Simulation summary

- ZnSb2S in R3m: rVV10 formation enthalpy -0.30 eV per atom
- CaRh2GaGe in I4mm: HSE formation enthalpy -0.91 eV per atom
- AlGeP in P3m1, with the lattice vectors of AlSiP: r²SCAN calculated band gap 0.90 eV
- calcium tungsten selenide (CaWSe4) in I41/a: GGA-PBEsol cell volume per atom 26.8 Å^3/atom
- Zn3CdS3Se in R3m, under +4.5% shear between [0001] and [11-20]: Stillinger-Weber (force field) lowest Γ-point phonon frequency excluding acoustic modes (imaginary reported as negative) 60.41 cm-1
- calcium palladium gold phosphide (Ca2PdAuP2) in P-6m2: rVV10 average DOS within approximately ±0.2 eV of the Fermi level 0.280 states/eV per atom
- NbCoPd intermetallic in Imm2: vdW-DF-C09 (remark: doubtful: it includes the strain energy of another functional's geometry) mixing energy relative to NbPd2 and NbCo2 in the Immm structure 58.88 meV per atom
- NiPt5Cu4Ga2 intermetallic in C2/m: GGA-PBEsol lowest Γ-point phonon frequency excluding acoustic modes (imaginary reported as negative) 35.86 cm-1